Formula	Symmetry	Case	Functional	Remark	Result
MgPd2PtO6	Cmmm	Pt on Mg's site	r2SCAN with HSE06 band edges	-	transition level below conduction band (+1/0) 0.04 eV
Ti3GeO8	C222, orthorhombic	Nb incorporated on the Ti sublattice, site 4k at 0.25 0.25 0.75	DD-RSH-CAM	further charges may be stable	transition level below conduction band (+1/0) 0.40 eV
Ga7BN8	Cm, monoclinic	interstitial Ga	r2SCAN with HSE06 band edges	further charges may be stable	transition level below conduction band (+2/+1) 0.27 eV
γ-Si3N4	-	P incorporated on the N sublattice	r2SCAN with HSE06 band edges	further charges may be stable	transition level below conduction band (-1/-2) 0.10 eV
YVO4	Cmcm	Co on Y's site	r2SCAN with HSE06 band edges	-	transition level below conduction band (-1/-2) 0.22 eV
orthorhombic La2TiO5	-	Nb incorporated on the Ti sublattice	DD-RSH-CAM	-	transition level below conduction band (0/-1) 1.36 eV
CaBi2Ta2O9	Cmc21	W on Ta's site	HSE06	-	transition level below conduction band (0/-1) 0.40 eV
BaAg2MgV2O8	P-3, trigonal	F incorporated on the O sublattice, site 2d at 1/3 2/3 0.98	DD-RSH-CAM	-	transition level below conduction band (+1/0) 2.87 eV
Ba2TmNbO6	Fm-3m, cubic	H interstitial	r2SCAN with HSE06 band edges	4f levels left out	transition level below conduction band (+1/-1) 0.55 eV
La4Al2O9	P21/c, monoclinic	Co incorporated on the Al sublattice, site 4e at 0.15 0.19 0.62	r2SCAN with HSE06 band edges	-	transition level below conduction band (-2/-3) 0.16 eV
BaMgF4	Cmc21, orthorhombic	Fe incorporated on the Mg sublattice	r2SCAN with HSE06 band edges	-	transition level below conduction band (-1/-3) 0.68 eV
Bi2MgO4	C2/m, monoclinic	F incorporated on the O sublattice, site 4i at 0.38 0 0.55	r2SCAN with HSE06 band edges	-	transition level below conduction band (0/-1) 0.08 eV
Zn4V2O9	P21, monoclinic	interstitial Zn	r2SCAN with HSE06 band edges	-	transition level below conduction band (+1/0) 0.88 eV
Zr5Ti7O24	Pc, monoclinic	Nb incorporated on the Ti sublattice, site 2a at 0.35 0.08 0.75	DD-RSH-CAM	further charges may be stable	transition level below conduction band (+1/0) 1.39 eV
AlN	P42/mnm, tetragonal	Ti incorporated on the Al sublattice	DD-RSH-CAM	-	transition level below conduction band (0/-1) 0.36 eV
Ba3CdTa2O9	P-3m1, trigonal	Ta-on-Cd antisite	r2SCAN with HSE06 band edges	further charges may be stable	transition level below conduction band (+2/0) 0.44 eV
monoclinic ZrO2	P21/c	Ta on Zr's site next to a vacancy of O	HSE06	-	transition level below conduction band (0/-1) 0.39 eV; transition level below conduction band (-1/-3) 0.08 eV
Ba8In8O19	Cm, monoclinic	H interstitial	r2SCAN with HSE06 band edges	-	transition level below conduction band (+1/-1) 0.62 eV
dolomite-type BaTi(BO3)2	-	vacant O site	DD-RSH-CAM	further charges may be stable; The perfect crystal gains by a distortion that a defect or a carrier set off in another calculation, so it is probably unstable at 0 K, and these numbers are for the undistorted form	transition level below conduction band (+2/+1) 2.13 eV
YAuS2	R-3m	Cr on Y's site	DD-RSH-CAM	-	transition level below conduction band (0/-1) 1.32 eV
Rb2K2OI2	I4/mmm, tetragonal	Ho incorporated on the K sublattice	r2SCAN+rVV10 with HSE06 band edges	further charges may be stable; 4f levels left out	transition level below conduction band (+1/0) 0.15 eV
CaFe2O4-type SrIn2O4	-	Co incorporated on the In sublattice, site 4c at 0.08 0.25 0.89	r2SCAN with HSE06 band edges	further charges may be stable	transition level below conduction band (0/-1) 0.74 eV
CuMgVO4	Cmcm, orthorhombic	Fe incorporated on the Mg sublattice	r2SCAN with HSE06 band edges	-	transition level below conduction band (0/-1) 0.25 eV
Ra2In2O5	Ima2, orthorhombic	vanadium incorporated on the In sublattice, site 4b at 0.25 0.56 0.02	r2SCAN with HSE06 band edges	further charges may be stable	transition level below conduction band (+2/+1) 0.22 eV